DFT results

The (100) surface of Cs2MgCl4 [I4/mmm] (10.1 Å film) was studied in PBEsol, where its ionization energy equals 5.71 eV.
A (010)-oriented surface of Pb4 S1 Se4 Sn1 [#12] (film 4.3 angstroms in thickness) was studied in PBEsol, where its ionization energy equals 4.65 eV.
A (100)-oriented surface of Cl4 I1 Rb5 [#139] (film 9.6 angstroms in thickness) was studied in HSE06, where its ionization energy equals 5.34 eV.
Within TASK, a (010)-oriented surface of Al1 Ga2 P3 [#9] (film 17.3 angstroms in thickness) is found to have an ionization energy of 5.74 eV.
The (010) surface of SrS3 [Aea2] (16.1 Å film) was studied in LAK, where its ionization energy equals 5.26 eV.
A sheet of HgPF6Br [P1] (2 layers) was studied in HSE06+D3 (remark: doubtful), where its ionization energy equals 11.12 eV.
A two-dimensional structure of Al3 B5 N5 P3 [#8] (2-layer stack) was studied in r²SCAN+D3(BJ)-ATM (remark: doubtful), where its ionization energy equals 4.93 eV.
Within PBEsol, a (100)-oriented surface of Sb1 Sc1 Sr1 [#129] (film 4.5 angstroms in thickness) is found to have an ionization energy of 2.94 eV.
The (110) surface of BaGeAs2 [I-42d] (15.8 Å film) was studied in PBEsol, where its ionization energy equals 3.70 eV.
Within HSE06, a (110) slab of HfO2 (hafnium oxide) (thickness: approx. 11 Å) is found to have an ionization energy of 6.61 eV.
A (111)-oriented surface of diamond (carbon) (hydrogen-terminated film, 6.2 Å thick) was studied in optB88-vdW, where its ionization energy equals 4.14 eV.
A (111)-oriented surface of antifluorite magnesium silicide (film 14.6 angstroms in thickness) was studied in PBEsol, where its ionization energy equals 3.33 eV.
A two-dimensional structure of F1 Ir1 S1 [#156] (layer count 1) was studied in HSE06+D3(BJ) (remark: doubtful), where its ionization energy equals 6.60 eV.
Within HSEsol, a (100) slab of Eu1 F1 Sb1 Zn1 (thickness: approx. 8 Å) (remark: doubtful: this k-mesh is coarse for a metal) is found to have an ionization energy of 3.42 eV.
Within GAM, a (100)-oriented surface of Be1 Hg2 Te3 [#36] (film 6.5 angstroms in thickness) is found to have an ionization energy of 5.03 eV.
A (001)-oriented surface of As1 Cd1 Na1 [#62] (film 16.0 angstroms in thickness) was studied in HSE06, where its ionization energy equals 3.45 eV.
The (110) surface of Ba4PbAt4 [C2/m] (9.6 Å film) was studied in PBEsol, where its ionization energy equals 3.05 eV.
The (001) surface of Li2Cu2TiS4 [I-42m] (5.6 Å film) was studied in PBEsol, where its ionization energy equals 3.74 eV.
Within r2SCAN, the (100) surface of BaAgBi [P4/nmm] (12.4 Å film) is found to have an ionization energy of 3.20 eV.
A (11-20)-oriented surface of La1 P1 S1 Zn1 [#166] (film 6.5 angstroms in thickness) was studied in HISS, where its ionization energy equals 4.78 eV.
Within LDA, a (010)-oriented surface of Hf1 Mg3 N6 Ti2 [#12] (film 13.8 angstroms in thickness) is found to have an ionization energy of 4.75 eV.
A two-dimensional structure of In1 Sb1 Te3 [#62] (2-layer stack) was studied in BEEF-vdW, where its ionization energy equals 5.15 eV.
Within r2SCAN, a (11-20)-oriented surface of Hf1 Ni2 Si2 Ti1 [#160] (film 9.9 angstroms in thickness) is found to have an ionization energy of 4.12 eV.
Within HSE06, a (110)-oriented surface of cubic cesium sodium iron chloride (film 14.5 angstroms in thickness) is found to have an ionization energy of 7.49 eV.